Within r²SCAN, Rb2U3HfO12 (space group R-3m) is found to have a VB1–VB2 splitting of 0.10 eV. C24H22N4O8S2 (space group P-1) was studied in r2SCAN+rVV10, where its VB1–VB2 splitting equals 0.02 eV. Within r²SCAN, CdSbO2I (space group P2_1/m) is found to have a VB1–VB2 splitting of 0.54 eV. Li2VPN4 (space group I-4) was studied in r²SCAN, where its VB1–VB2 splitting equals 0.49 eV. Within r2SCAN+rVV10, C15H15N3O3S (space group P-1) is found to have a VB1–VB2 splitting of 0.00 eV. Within r²SCAN, Ag6SeSF2 (space group P1) is found to have a VB1–VB2 splitting of 0.50 eV. CsAs4F13 (space group I-4) was studied in r²SCAN, where its VB1–VB2 splitting equals 0.11 eV. Within r²SCAN, Sr3TeO4Br2 (space group Amm2) is found to have a VB1–VB2 splitting of 0.31 eV. Within r²SCAN, Ca2ZnAsP (space group P2_1/m) is found to have a VB1–VB2 splitting of 0.01 eV. Mg3TeO6 (space group R-3) was studied in r²SCAN, where its VB1–VB2 splitting equals 0.12 eV. LaMgON (space group Pca2_1) was studied in r²SCAN, where its VB1–VB2 splitting equals 0.03 eV. Within r²SCAN, Sc3IrO6 (space group R-3) is found to have a VB1–VB2 splitting of 0.00 eV. Within r²SCAN, Sr2CaPN (space group P4/mmm) is found to have a VB1–VB2 splitting of 0.00 eV. Within r2SCAN+rVV10, SnSe (space group I4/m) is found to have a VB1–VB2 splitting of 0.33 eV. HoHS (space group P-6m2) was studied in r²SCAN, where its VB1–VB2 splitting equals 1.35 eV. Within r²SCAN, Mg2PdO4 (space group Imma) is found to have a VB1–VB2 splitting of 0.40 eV. Within r2SCAN+rVV10, ordered Mg0.25Cd0.75Te (space group I-42m) is found to have a VB1–VB2 splitting of 0.00 eV. C20H14N2O2 (space group P2_1/c) was studied in r2SCAN+rVV10, where its VB1–VB2 splitting equals 0.00 eV. SrBiO3 (space group C2/c) was studied in r²SCAN, where its VB1–VB2 splitting equals 0.12 eV. Li5ThP3 (space group Cmcm) was studied in r²SCAN, where its VB1–VB2 splitting equals 0.18 eV. K3Th2NpN6 (space group C2/m) was studied in r²SCAN, where its VB1–VB2 splitting equals 0.56 eV. Within r2SCAN+rVV10, C18H14N4O2 (space group P-1) is found to have a VB1–VB2 splitting of 0.01 eV. Within r²SCAN, Rb3AcTa2O8 (space group P-3m1) is found to have a VB1–VB2 splitting of 0.00 eV. ZnB12H12 (space group P-1) was studied in r2SCAN+rVV10, where its VB1–VB2 splitting equals 0.00 eV.